Computed values

tetragonal AgBeAsO4 (#82) by r²SCAN -> magnitude of the O quadrupole coupling constant 7.98 MHz, highest O NQR frequency 2.37 MHz
hexagonal Zr3Ti2Ga3 (#193) by r²SCAN -> magnitude of the Ti quadrupole coupling constant 12.5 MHz, highest Ti NQR frequency 2.69 MHz, EFG Vzz (Ga) 6.04 ×10²¹ V/m², η of the EFG at Ga 0.18, magnitude of the Ga quadrupole coupling constant 25.0 MHz, highest Ga NQR frequency 12.6 MHz
orthorhombic MoMnP (#62) by r²SCAN -> magnitude of the Mn quadrupole coupling constant 18.4 MHz, highest Mn NQR frequency 5.27 MHz, EFG Vzz (P) -0.79 ×10²¹ V/m², η of the EFG at P 0.63
trigonal BaTaTeO6 (#163) by r²SCAN -> magnitude of the O quadrupole coupling constant 4.73 MHz, highest O NQR frequency 1.41 MHz
orthorhombic ScZn2 (#74) by r²SCAN -> magnitude of the Zn quadrupole coupling constant 17.9 MHz, highest Zn NQR frequency 5.37 MHz
monoclinic La3In2Ga2 (#12) by r²SCAN -> magnitude of the Ga quadrupole coupling constant 10.8 MHz, highest Ga NQR frequency 5.97 MHz
orthorhombic Rh2GeBi (#26) by r²SCAN -> magnitude of the Bi quadrupole coupling constant 235 MHz, highest Bi NQR frequency 37.3 MHz
trigonal SrCu2Se2 (#164) by r²SCAN -> magnitude of the Cu quadrupole coupling constant 5.62 MHz, highest Cu NQR frequency 2.81 MHz, EFG Vzz (Se) -2.29 ×10²¹ V/m², η of the EFG at Se 0.00
monoclinic Am(SO4)(OH) (#14) by r²SCAN -> magnitude of the S quadrupole coupling constant 2.52 MHz, highest S NQR frequency 1.31 MHz
orthorhombic LaSF (#62) by r²SCAN -> magnitude of the S quadrupole coupling constant 1.72 MHz, highest S NQR frequency 0.971 MHz, EFG Vzz (F) -3.67 ×10²¹ V/m², η of the EFG at F 0.05
CsCaAsO4 (P21/m) by r²SCAN -> magnitude of the Ca quadrupole coupling constant 1.61 MHz, highest Ca NQR frequency 0.331 MHz, EFG Vzz (As) 3.10 ×10²¹ V/m², η of the EFG at As 0.69, magnitude of the As quadrupole coupling constant 23.3 MHz, highest As NQR frequency 12.6 MHz
Cu2C5NH4SCl (Pc) by r²SCAN -> magnitude of the S quadrupole coupling constant 28.6 MHz, highest S NQR frequency 14.6 MHz, EFG Vzz (Cl) 7.31 ×10²¹ V/m², η of the EFG at Cl 0.77, magnitude of the Cl quadrupole coupling constant 14.4 MHz, highest Cl NQR frequency 7.90 MHz
orthorhombic CaCu10In (#47) by r²SCAN -> magnitude of the In quadrupole coupling constant 261 MHz, highest In NQR frequency 43.6 MHz
tetragonal CaCu2AlS4 (#121) by r²SCAN -> magnitude of the Cu quadrupole coupling constant 10.8 MHz, highest Cu NQR frequency 5.41 MHz, EFG Vzz (Al) 0.19 ×10²¹ V/m², η of the EFG at Al 0.00, magnitude of the Al quadrupole coupling constant 0.663 MHz, highest Al NQR frequency 0.199 MHz
BaMgZn (C2/m) by r²SCAN -> magnitude of the Mg quadrupole coupling constant 5.04 MHz, highest Mg NQR frequency 1.45 MHz, EFG Vzz (Zn) 5.13 ×10²¹ V/m², η of the EFG at Zn 0.97, magnitude of the Zn quadrupole coupling constant 15.1 MHz, highest Zn NQR frequency 4.03 MHz
tetragonal VGeSb (#129) by r²SCAN -> magnitude of the Ge quadrupole coupling constant 50.9 MHz, highest Ge NQR frequency 8.48 MHz, EFG Vzz (Sb) 4.59 ×10²¹ V/m², η of the EFG at Sb 0.00, magnitude of the Sb quadrupole coupling constant 60.3 MHz, highest Sb NQR frequency 18.1 MHz